Crystal; System; Method; Remark; C_Q(²H) [MHz]; EFG asymmetry parameter η
In-Ga-Zn oxide (amorphous, 3:1:1 metal atomic ratio); "H atom (neighbours Zn at 1.70 Å (which has 4 O), In at 1.85 Å (5 O); nearest O at 2.36 and 2.43 Å) at an O vacancy with one H 2.9 Å away (charge -1; as H on metal; the missing O was bonded to 2 In, 1 Ga and 1 Zn; the metals nearest to the vacant site are In at 1.4 Å, Ga at 1.7 Å, In at 2.5 Å, Zn at 2.5 Å and In at 3.6 Å)"; HSE06 on r²SCAN geometries; "such values missed their lab check, which had only other elements; a learned potential made the glass; metals trap two of the electrons, and in HSE06 such forms are almost never as stable as charge +1"; 0.084; 0.02
In-Ga-Zn oxide (amorphous, 1:4:1 metal atomic ratio); "H atom (of a hydroxyl; nearest O at 0.984 and 1.92 Å; its O has Ga at 1.95 Å (which has 4 O), Zn at 2.23 Å (5 O), In at 2.42 Å (5 O)) at an O vacancy holding two H (charge +2; as one H on metal and a hydroxyl; the missing O was bonded to 1 In, 1 Ga and 1 Zn; nearest metals Ga at 2.0 Å, In at 2.2 Å, Zn at 2.2 Å, Ga at 3.2 Å and Ga at 3.8 Å)"; LAK on r²SCAN geometries; "such values missed their lab check, which had only other elements; a learned potential made the glass"; 0.235; 0.04
a-InGaO (In:Ga = 2:1); "H atom (of a hydroxyl; nearest O at 0.972 and 2.20 Å; its O has In at 2.12 Å (which has 6 O), Ga at 2.17 Å (6 O), In at 2.52 Å (4 O)) at interstitial H (charge -1; as a hydroxyl; nearest metals In at 2.5 Å, Ga at 2.7 Å, In at 2.8 Å, In at 2.8 Å and Ga at 2.9 Å)"; HSE06 on r²SCAN geometries; "such values missed their lab check, which had only other elements; a learned potential made the glass; it may ionize in a larger cell; metals trap two of the electrons, and in HSE06 such forms are almost never as stable as charge +1; includes a lasting rearrangement of the glass"; 0.282; 0.03
amorphous Ga-Zn oxide (Ga:Zn = 1:1); "H atom (of a hydroxyl; nearest O at 0.983 and 1.71 Å; its O has Ga at 1.86 Å (which has 5 O), Zn at 1.94 Å (4 O)) at interstitial H (charge -1; as a hydroxyl; nearest metals Zn at 2.4 Å, Ga at 2.5 Å, Ga at 2.6 Å, Zn at 2.7 Å and Ga at 3.0 Å)"; LAK on r²SCAN geometries; "such values missed their lab check, which had only other elements; a learned potential made the glass; metals trap two of the electrons; includes a lasting rearrangement of the glass"; 0.230; 0.06
amorphous Ga-Zn oxide (Ga:Zn = 2:1); "H atom (neighbours Ga at 1.57 Å (which has 3 O); nearest O at 2.73 and 2.74 Å) at interstitial H (charge -1; as H on metal; nearest metals Ga at 1.6 Å, Ga at 2.7 Å, Zn at 2.8 Å, Zn at 3.0 Å and Ga at 3.0 Å)"; r2SCAN meta-GGA; "such values missed their lab check, which had only other elements; a learned potential made the glass; usually not the lowest form at this charge; includes a lasting rearrangement of the glass"; 0.070; 0.07
In-Ga-Zn oxide (amorphous, 3:2:1 metal atomic ratio); "H atom (of a hydroxyl; nearest O at 0.996 and 1.68 Å; its O has Ga at 2.02 Å (which has 5 O), In at 2.16 Å (5 O), In at 2.27 Å (6 O)) at an O vacancy holding two H (charge +2; as one H on metal and a hydroxyl; the missing O was bonded to 2 In, 1 Ga and 1 Zn; nearest metals Zn at 1.8 Å, Ga at 1.9 Å, In at 2.8 Å, In at 2.8 Å and In at 3.2 Å)"; HSE06 on r²SCAN geometries; "such values missed their lab check, which had only other elements; a learned potential made the glass"; 0.199; 0.06
a-InZnO (In:Zn = 1:2); "H atom (of a hydroxyl; nearest O at 0.976 and 1.90 Å; its O has Zn at 1.97 Å (which has 4 O), Zn at 2.19 Å (5 O)) at interstitial H (charge -1; as a hydroxyl; nearest metals Zn at 2.4 Å, Zn at 2.5 Å, Zn at 2.5 Å, Zn at 2.5 Å and In at 3.1 Å)"; r2SCAN meta-GGA; "such values missed their lab check, which had only other elements; a learned potential made the glass; it may ionize in a larger cell; metals trap two of the electrons, and in HSE06 such forms are almost never as stable as charge +1; includes a lasting rearrangement of the glass"; 0.260; 0.07
amorphous In-Ga-Zn oxide (In:Ga:Zn = 2:3:1); "H atom (neighbours Ga at 1.64 Å (which has 3 O), In at 1.93 Å (4 O); nearest O at 2.73 and 2.73 Å) at an O vacancy holding two H (charge +2; as one H on metal and a hydroxyl; the missing O was bonded to 1 In and 2 Ga; nearest metals Ga at 1.9 Å, In at 1.9 Å, Ga at 3.1 Å, Ga at 3.2 Å and Ga at 3.6 Å)"; r2SCAN meta-GGA; "such values missed their lab check, which had only other elements; a learned potential made the glass; includes a lasting rearrangement of the glass"; 0.076; 0.23